Calculations on a surface Cu atom (bonded to 9 Cu, and to Al of the adsorbate; level with the adsorbate-free surface's top heavy atom; one of 2 alike) beside the adsorbed product of the step AlMe2(OiPr) → AlMe(OiPr)* + Me* on Cu(111) (clean surface) (adsorption density 1.14 nm⁻²) with PBEsol ΔSCF on r2SCAN+rVV10 geometries (remark: its lab check passed, but had no case like this; the product may have lower forms) yield an E$_B$(Cu 2p3/2) (E$_F$ = 0, calibrated to one experimental line) of 932.95 eV and a copper 2p3/2 core-electron binding energy shift (ΔCEBE) from the same level in the substrate of 0.14 eV.